DFT results

Pt2Pd8Ir (#12) | DFT-r2SCAN | iridium site moment 1.06 μ_B | platinum site moment 0.36 μ_B
MgHg2Se2S (Cmc21) | r2SCAN+rVV10 | electron effective mass for density of states calculations 0.11 mₑ | CB effective density of states at 300 K 8.6e+17 cm^-3 | energy distance from the lowest conduction band to the next 1.22 eV | hole effective mass mp* 0.85 mₑ | hole density-of-states effective mass 1.1 mₑ | VB effective density of states at 300 K 2.7e+19 cm^-3